{"compound": "amorphous SiO₂ with 4.1 OH/nm²", "system": "band of the O-H stretch of weakly hydrogen-bonded OH bonded to Hf and Si (one mode per cell) at the reacting site after the step O-H* + O-Hf(OMe)3* → (O)2Hf(OMe)2* + MeOH (earlier: Hf(OMe)4 monomer binds at O-H and loses OMe as MeOH), slab model with a cell area of 1.5 nm²", "method": "r2SCAN+rVV10", "remark": "such values missed their lab check in r2SCAN+rVV10; one small patch, and a learned potential made the glass; the product may have lower forms; rough for a hydrogen-bonded group", "anharmonicity-corrected wavenumber (Morse model) [1/cm]": 3520}
{"compound": "amorphous InGaZnO₄ with 6.9 OH/nm²", "system": "band of the O-H stretch of hydrogen-bonded OH bonded to Ga and In (one mode per cell) at the reacting site after the step O-SiH2(NEt2)* + H2O → O-SiH2(OH)* + HNEt2 (earlier: SiH2(NEt2)2 binds at O-H and loses NEt2 as HNEt2), slab model with a cell area of 1.2 nm²", "method": "r2SCAN+rVV10", "remark": "such values missed their lab check in r2SCAN+rVV10; one small patch, and a learned potential made the glass; the product may have lower forms; rough for a hydrogen-bonded group", "anharmonicity-corrected wavenumber (Morse model) [1/cm]": 2934}